Relaxed structures from a DFT study of In on Hf's site next to S on O's site in HfO2 (P21/c); on the O site with 3 Hf at a mean 2.08 Å

They can include metastable forms, forms that only their symmetry keeps from distorting, and reference structures, such as a clean host or a free molecule. Many lattices were held, and may come from another functional. Learned potentials proposed many of the starting structures, and made any amorphous part.

A supercell with the defect (47 Hf, 1 In, 95 O and 1 S atoms, net moment 1 μB), relaxed in HSE06:
144
Lattice="-4.2489 10.3633 -5.2169 4.2489 10.3633 5.2169 11.0918 -5.1816 -5.2374" pbc="T T T"
Hf 7.724 5.384 -8.97
O 6.159 6.513 -7.927
O 6.658 3.856 -7.74
O 6.654 9.028 -7.718
O 8.445 0.889 -7.048
O 3.371 6.011 -7.023
O 8.467 6.03 -7.049
O 8.484 11.244 -7.031
Hf 5.1 4.957 -6.752
Hf 5.093 10.147 -6.752
Hf 7.293 2.401 -6.316
Hf 2.237 7.501 -6.297
Hf 7.31 7.547 -6.326
O -1.046 8.462 -6.099
O 9.002 -1.706 -6.036
O 3.92 3.439 -6.008
O 9.023 3.47 -6.05
O 3.939 8.616 -6.045
O 9.026 8.64 -6.044
O 10.838 1.306 -5.363
O 10.842 6.438 -5.356
O 10.857 11.605 -5.354
O 10.718 -3.917 -5.277
O 5.739 1.27 -5.333
O 0.663 6.4 -5.318
O 5.746 6.432 -5.337
O 0.691 11.599 -5.318
O 5.745 11.624 -5.347
O 6.221 3.927 -5.116
O 1.182 9.082 -5.107
O 6.228 9.111 -5.113
O 8.051 1.742 -4.431
O 2.962 6.892 -4.415
O 8.048 6.904 -4.431
O 2.958 12.1 -4.407
O 8.043 12.084 -4.434
Hf 9.777 2.823 -4.162
Hf 9.765 7.985 -4.156
O -2.19 12.188 -4.246
Hf 9.754 13.174 -4.16
Hf 9.748 -2.391 -4.135
Hf 4.644 2.796 -4.126
Hf -0.457 7.968 -4.146
Hf 4.675 7.984 -4.148
Hf -0.406 13.215 -4.119
Hf 4.674 13.169 -4.145
Hf 6.906 0.228 -3.723
Hf 11.979 0.245 -3.692
Hf 1.76 5.391 -3.695
Hf 6.882 5.397 -3.708
Hf 11.997 5.395 -3.706
Hf 1.784 10.587 -3.681
Hf 6.879 10.58 -3.706
Hf 11.96 10.581 -3.724
Hf 6.87 15.76 -3.705
O -1.62 9.497 -3.452
O 8.605 -0.837 -3.429
O 3.482 4.314 -3.413
O 8.599 4.325 -3.429
O 3.5 9.498 -3.433
O 8.591 9.49 -3.417
O 3.511 14.693 -3.432
O 8.589 14.673 -3.418
O 5.305 1.304 -2.707
O 10.422 1.35 -2.736
O 0.188 6.536 -2.726
O 5.328 6.522 -2.734
O 10.422 6.52 -2.738
O 0.212 11.709 -2.72
O 5.319 11.695 -2.742
O 10.399 11.707 -2.736
O 5.307 16.867 -2.721
O 0.591 3.927 -2.563
O 5.874 -1.391 -2.534
O 5.797 3.835 -2.512
O 10.903 3.855 -2.521
O 0.684 9.04 -2.512
O 5.798 9.023 -2.503
O 10.894 9.033 -2.515
O 0.681 14.215 -2.504
O 5.802 14.197 -2.502
O 7.606 0.855 -1.806
O 2.495 6.046 -1.807
O 7.619 6.052 -1.806
O 12.73 6.059 -1.821
O 2.51 11.227 -1.808
O 7.612 11.23 -1.8
O 2.485 16.355 -1.788
Hf 4.223 10.142 -1.552
Hf 4.455 -0.305 -1.494
Hf -0.955 5.01 -1.532
Hf 4.241 4.985 -1.538
Hf 9.345 4.976 -1.542
Hf -0.898 10.156 -1.544
Hf 9.337 10.157 -1.536
Hf -0.896 15.332 -1.526
Hf 4.231 15.315 -1.53
Hf 6.469 2.391 -1.082
Hf 11.564 2.393 -1.1
Hf 1.323 7.567 -1.097
Hf 6.453 7.555 -1.094
Hf 11.553 7.564 -1.099
Hf 1.322 12.734 -1.084
Hf 6.444 12.741 -1.086
Hf 1.355 17.901 -1.09
S 2.194 0.519 -0.993
In 1.248 2.685 -1.045
O 3.159 3.494 -0.773
O 8.189 3.453 -0.825
O 13.268 3.484 -0.826
O 3.058 8.635 -0.813
O 8.147 8.666 -0.782
O 3.055 13.8 -0.824
O 4.892 11.605 -0.161
O 4.888 6.448 -0.118
O 9.967 6.453 -0.122
O 5.423 3.938 0.116
O 10.481 3.94 0.096
O 0.151 4.035 0.149
O 0.247 9.122 0.101
O 5.354 9.111 0.097
O 10.458 9.127 0.094
O 0.238 14.282 0.104
O 5.361 14.266 0.101
O 0.216 19.417 0.114
O 2.059 6.913 0.8
O 7.177 6.938 0.822
O 12.249 6.937 0.816
O 2.055 12.086 0.791
O 2.063 17.275 0.81
O 7.154 12.081 0.881
Hf 3.771 7.977 1.085
Hf 8.898 8.004 1.085
Hf 3.771 13.167 1.071
Hf 5.949 10.537 1.45
Hf 6.032 5.403 1.525
O 2.623 4.34 1.801
O 2.617 9.488 1.809
O 2.57 14.677 1.793
O 7.74 9.559 1.875
O 4.407 11.641 2.375
O 4.45 6.514 2.495
O 4.942 9.002 2.698
Hf 3.39 10.191 3.703
